First-principles data

Mg3Hg4Se2Te5 in R3m, No. 160 by GGA-PBEsol → elastic tensor component C44 11.33 GPa, Poisson's ratio from the Hill-averaged bulk and shear moduli 0.358, polycrystalline longitudinal sound velocity 3.076 km s⁻¹, aggregate shear-wave velocity V_S 1.447 km s⁻¹, Debye temperature from elastic constants 152.6 K
TlIn3H4S4 in P1 by rVV10 (remark: without LO-TO splitting) → highest-frequency Γ mode without LO–TO splitting 4266 1/cm
InAgPdAu in Pmmm, No. 47 by rMS-RPBEl → volume per atom 17.3 Å³ per atom
YPd2Al in P63/mmc, at 9 GPa by HSE → lowest zone-center optical phonon frequency (negative if imaginary) 82.84 1/cm
SnZnCs2 in Cmcm, No. 63 by GGA-PBEsol (remark: doubtful) → average ε_∞ 10.65, mean long-wavelength refractive index 3.264
NbTi2B2 in P4/mbm, No. 127 by GGA-PBEsol (remark: without LO-TO splitting) → highest-frequency Γ mode without LO–TO splitting 695 1/cm
CuMgSr in P4/nmm, No. 129 by LDA → calculated band gap 0.00 eV
Al4InPAs4 in R3m, No. 160, +1.5% axial strain along [0001] at fixed cross-section by HISS → calculated smallest valence-to-conduction band gap at the same k-point 2.119 eV
GaAuYCd in F-43m, No. 216 by GGA-PBEsol (remark: doubtful) → density of states N(E) averaged over approximately E_F ± 0.2 eV 0.359 states/eV per atom, mean carrier speed at the Fermi energy 8.100 10⁵ m/s
CaSrO2 in R-3m, No. 166 by PET-OMat-S (machine-learned potential) (remark: without LO-TO splitting) → highest-frequency Γ mode without LO–TO splitting 430 1/cm
CdPb6Se7 in I4/mmm, No. 139 by GGA-PBEsol → Debye temperature from elastic constants 202.3 K
Mo3WSe4Te4 in P3m1, No. 156, shear strain of +2.25% between the [1-100] and [11-20] directions by r2SCAN+D3(BJ) (remark: without LO-TO splitting) → highest-frequency Γ mode without LO–TO splitting 344 1/cm
GaAl2Zr in I4/mmm, No. 139 by HSEsol → elastic tensor component C13 45.17 GPa, elastic tensor component C33 231.4 GPa, elastic tensor component C44 97.11 GPa, Poisson's ratio from the Hill-averaged bulk and shear moduli 0.184, polycrystalline longitudinal sound velocity 6.768 km s⁻¹, aggregate shear-wave velocity V_S 4.211 km s⁻¹
RhLiSe2 in P-3m1, No. 164 by r²SCAN → formation energy per atom -0.88 eV atom⁻¹
Zn2SrO3 in Immm, No. 71 by HSE → calculated smallest valence-to-conduction band gap at the same k-point 3.652 eV
RuMoNbZr in F-43m, No. 216 by MACE-MPA-0 (machine-learned potential) → bulk elastic modulus 223 GPa